DFT results

| Crystal | System | Theory | Remark | Core-level O 1s binding-energy shift (relative to its element's mean in the defect-free film) [eV] |
|---|---|---|---|---|
| a-InGaZnO4 | O atom (neighbours Ga at 1.85 Å (which has 4 O), In at 2.15 Å (6 O), In at 2.37 Å (4 O), In at 2.44 Å (4 O); 3.06 Å from the defect) at an O vacancy (charge 0; the missing O was bonded to 2 In and 1 Zn; nearest metals In at 1.7 Å, In at 2.0 Å, Zn at 2.6 Å, Ga at 3.4 Å and Ga at 3.7 Å) | r2SCAN ΔSCF | not checked against measurements; a learned potential made the glass | -0.67 |